We ran PBEsol, with HSE06's band energies on 3R-zirconium(II) chloride (space group R3m) and found that its electron momentum scattering time is 40 fs, its μ_n from full matrix elements, maximum over axes is 100 cm²/Vs, its magnitude of the Seebeck coefficient at an electron concentration of 10¹⁸ cm⁻³ in that model is 500 μV/K, its n-type density-of-states effective mass from HSE06 bands is 1.87 m₀, its p-type Seebeck coefficient magnitude predicted by that model for 10¹⁸ carriers/cm³ is 510 μV/K and its hole density-of-states effective mass (HSE06 bands) is 2.26 m₀.